DFT results

| formula | symmetry | system | method | remark | result | measured |
|---|---|---|---|---|---|---|
| molybdenum monocarbide | - | film, in (10-10) orientation,, with a thickness of about 10 Å | LDA | - | vacuum work function 4.84 eV | - |
| TiAu3 | I4/mmm | (100) surface, 8.5 Å film | revPBE | doubtful: it includes the strain energy of another functional's geometry | surface energy per unit area 1.00 J/m^2 | - |
| Nb2Ta2Y3LaO16 | C2, no. 5 | - | MACE-MPA-0 (machine-learned potential) | - | V/N 13.1 Å³/atom | - |
| WMoS3Se | P3m1 | neutral Se-on-Mo antisite, 24-atom cell, from the pure elements | PBE | doubtful: it includes the strain energy of another functional's geometry | defect formation energy 6.22 eV | - |
| Al3GaO6(11-20) surface | R-3, no. 148 | 7.3 Å thick film | PBE+D3(BJ) | - | ionization potential (IP) 7.30 eV | - |
| InGa2PAs2 | P3m1 | (11-20) surface, 8.1 Å film | PBEsol | - | EA 4.02 eV | - |
| AlGa3InP5(11-20) surface | R3m, no. 160 | 3.9 Å thick film | r2SCAN | - | ionization potential (IP) 5.90 eV | - |
| B2 KCl | Pm-3m | (110) surface, 10.9 Å film | PBEsol | doubtful: it includes the strain energy of another functional's geometry | surface energy per unit area 0.22 J/m^2 | KCl (Fm-3m): surface energy = 0.11 J/m² (298 K) |
| tantalum digermanide | P3_212, no. 153 | neutral Ge antisite on the Ta site, supercell of 27 atoms, under tantalum-rich conditions | PBE | - | defect formation energy 3.43 eV | - |
| wurtzite cadmium selenide | P6_3mc, no. 186 | - | LAK | - | calculated bandgap 1.64 eV | band gap = 1.74 eV (α, 298 K) |
| ScAl3O6 | P-3m1 | (10-10) surface, 5.4 Å film | PBE | - | avg. NN distance rNN 1.845 angstrom; slab thickness between the outermost nuclei 4.761 angstrom; min. internuclear distance 1.733 angstrom | - |
| GeSiO4(010) surface | Pc, no. 7 | 7.1 Å thick film | PBE0@PBE | - | calculated bandgap 5.72 eV | - |
| SnRb2BrCl5 | I4mm, no. 107 | - | PBE | - | formation enthalpy -1.49 eV per atom | - |
| ZnCd2Hg3Te6 | P1 | - | r2SCAN | - | harmonic average of the effective mass of holes over crystal directions 0.107 m0; enthalpy of mixing ΔH_mix from the Cm end members ZnHgTe2 and CdHgTe2 1.906 meV/atom | - |
| L12 Cu3Au | Pm-3m | - | rev-vdW-DF2 | - | mean density of states in a window of roughly ±0.4 eV centred on EF 0.293 states/eV per atom | - |
| SnSi3C4 | P-43m, no. 215 | - | LDA | - | V/N 11.2 Å³/atom | - |